Computed values

Formula  Symmetry  Case  Method  Remark  Result
trichromium dicarbide (Cr3C2)  Cmcm, #63  (001)-oriented surface, half a plane of CrC termination above Cr  DFT-r2SCAN  -  site-projected magnetic moment of the outermost Cr atoms 1.93 Bohr magnetons
Mn5Si3-type Zr5Si3  P63/mcm  (10-10) surface, ending in Zr over Zr and Si  DFT-r2SCAN  -  electron work function 3.49 eV
IrCoCa2O6  P2_1/c, #14  (010)-oriented surface, O termination above O, pattern: 2 of 2 that end so  r2SCAN+U  -  outward shift δz of outer O atoms with respect to mid-slab -0.11 Å
zinc(II) sulfide (ZnS)  -  diffusion of interstitial O, zinc-blende, q = 0  CCSD(T) embedded in RPA+  this method missed its lab check  energy barrier for migration in three dimensions 1.64 eV
monoclinic zirconium oxide  P2_1/c, #14  Y–Cl defect pair (Y_Zr–Cl_O)  DFT-HSE06  -  binding energy of the complex for EF = Ev + Eg/2 (positive if bound) 0.48 eV; binding energy of the complex for n-type limit, EF = Ec (positive if bound) 0.30 eV; binding energy of the complex for neutral pair from neutral constituents (positive if bound) 4.86 eV
AlInCu2Te4  I-42m, #121  N at the Te position, at the defect's most favorable μ limit  r2SCAN+rVV10 with HSE06 band edges  -  E_form (EF at midgap) 3.32 eV
β-CrSr2O4  -  (100)-oriented surface, O (out of SrO) termination above Sr, SrO2, Cr, O, O, Cr, SrO2, O, Sr, SrO, SrO, O, Cr, O, O and CrO, from the bulk band edges  DFT-HSE06  -  electron affinity 0.49 eV
Zn2SrBaO2Se2  P3m1, #156  (11-20)-oriented surface, Zn2SrBaO2Se2 termination above Zn2SrBaO2Se2, from the bulk band edges  DFT-HSE06  -  ionization energy 4.90 eV
ZnTi3N  Pm-3m, #221  dilute O at the N position  DFT-r2SCAN  -  solution enthalpy at the solid solubility limit 0.29 eV; ΔV -0.5 Å³ per solute atom
monoclinic Ta6S  -  (001)-oriented surface, TaS termination above Ta  DFT-r2SCAN  -  scalar surface stress ½ Tr f (positive if tensile) 3.0 N/m
Cu2CdGeTeS3  Cm  Te vacancy, in the growth that favours it most  r2SCAN with HSE06 band edges  further charges may be stable  E_form (EF at midgap) 1.35 eV
BaLa2ZnO5  I4/mcm  Eu on La's site  r2SCAN with HSE06 band edges  -  (0/1-) CTL above the VBM 2.73 eV; (0/1-) CTL below the CBM 1.93 eV